First-principles data

Task: estimate the HSE06 hybrid DFT result for NaAgBaFeV2O8 (P3m1) (remark: doubtful: a missing or small moment may come from starting with too little spin, or none).
Answer: minimum first-shell coordination distance d_min of Fe 1.987 Å and d_max from Fe to its first coordination shell 1.992 Å